Computed values

When an ultrathin sheet of trigonal B1 Se1 (P-3m1, no. 164) (1 layer) is calculated with HSEsol, the calculated band-gap energy is 3.80 eV.
When HfZr2Cu (P4/mmm) is calculated with optB88-vdW (remark: doubtful: it includes the strain energy of another functional's geometry), the ΔHf is -0.12 eV/atom.